{"formula": "GeBi2Sb2Te7", "sg": "P-3m1", "case": "-1% biaxial strain in the (0001) plane", "xc": "rev-vdW-DF2", "strain energy [meV per atom]": 1.546, "avg. in-plane stress (+ = tension) [GPa]": -0.695}